DFT results

Cu4GeHgZr4 (Cmmm, #65), under biaxial strain of +1% in the (010) plane by PBEsol → average DOS within approximately ±0.2 eV of the Fermi level 0.811 states/eV per atom, elastic strain energy 1.956 meV per atom, ⟨σ∥⟩ (tension positive) 1.895 GPa
CN2Nb2W (Amm2, #38) by PBE → average DOS within approximately ±0.4 eV of the Fermi level 0.129 states/eV per atom
CaO6PbSn2 (P4/mmm, #123), at a pressure of 15 GPa by PBE → calculated bandgap energy 2.41 eV
AlMoN2 (P6_3/mmc, #194) by LAK → average DOS within approximately ±0.2 eV of the Fermi level 0.291 states/eV per atom